crystal	space group	system	method	remark	A_iso(¹¹⁵In) [MHz]	anisotropic ¹¹⁵In hyperfine interaction constant b (A∥ = a + 2b) [MHz]
bixbyite indium sesquioxide	Ia-3	Ir at the In position, charge +3, spin 3/2, on the In site with 6 O at a mean 2.18 Å, about S6 symmetry, nucleus: In with 6 O at 2.16 to 2.24 Å, 5.08 Å from the atom with the most spin, mean of 6 alike	PBEsol on HSE06 geometries	the isotropic part lacks core polarization	-4.40	0.10